DFT results

PBE linear response run on Cu3Au-type MnNi3, transition: Curie finished: paramagnetic Curie temperature θ_p from linear-response theory = 1040 K
DFT (r2SCAN) run on ZrAl8C7 [R-3m] finished: average volume per atom = 12 Å3/atom
DFT-PBE run on MgGa2SiN4 [Pmn21] finished: density = 4.56 g/cm³, ΔE vs. competing phases = 6 meV atom⁻¹, E_coh = 4.84 eV per atom
r2SCAN+rVV10 run on NaAcTc2O6 [Cmcm] finished: density = 7.34 g/cm³, ΔE vs. competing phases = -20 meV atom⁻¹, E_coh = 5.88 eV per atom
r2SCAN+U run on Ag3Mn2F7 [Cm] finished: computed band gap E_g = 1.1 eV
DFT-PBE run on CsNaO [P63mc] finished: average volume per atom = 26 Å3/atom
DFT-PBE run on Sc2W3C5 [P63/mmc] finished: ΔH_f = -0.3 eV per atom
DFT-PBE run on KRhSe2 [R-3m] finished: average volume per atom = 23 Å3/atom
DFT-PBE run on Rb2CuP [Cmcm] finished: computed smallest valence-to-conduction band separation at the same k-point = 1.01 eV
r2SCAN+rVV10 run on Rb2Be2O3 [Cmce] finished: density = 3.75 g/cm³, ΔE vs. competing phases = 4 meV atom⁻¹, E_coh = 4.89 eV per atom
hybrid DFT (HSE06) run on TlAgS [Cmcm] finished: computed smallest valence-to-conduction band separation at the same k-point = 1.59 eV
DFT (r2SCAN) run on Fe3Co2Ga [P-3m1] finished: total magnetic moment per atom = 1.8 μB/atom
DFT-PBE run on La3Ti4O12 [Amm2] finished: average volume per atom = 13 Å3/atom
HSE06 with spin-orbit coupling run on Cs3Au3Sb2 [R-3m] finished: computed band gap E_g = 1.7 eV
r2SCAN+D4 run on (S4Br2)(BBr3)2 [C2] finished: density = 2.96 g/cm³, ΔE vs. competing phases = 33 meV atom⁻¹
DFT-PBE run on FePdPt [Imm2] finished: ΔH_f = -0.2 eV per atom